{"compound": "Al1 Ge1 Pt1 Y1", "space_group": "Cmcm, no. 63", "system": "-4.5% biaxial strain in the (001) plane", "method": "BEEF-vdW", "calculated bandgap energy [eV]": 0.00}
{"compound": "B1 Ni2 Pd1", "space_group": "Cmcm, no. 63", "system": "+1% biaxial strain in the (001) plane", "method": "r2SCAN meta-GGA", "optical reflectance for 589 nm light [%]": 63.52, "refractive index n (λ = 589 nm)": 2.234, "k at 589 nm": 3.747, "refractive index n (λ = 193 nm)": 1.540, "k at 193 nm": 1.777}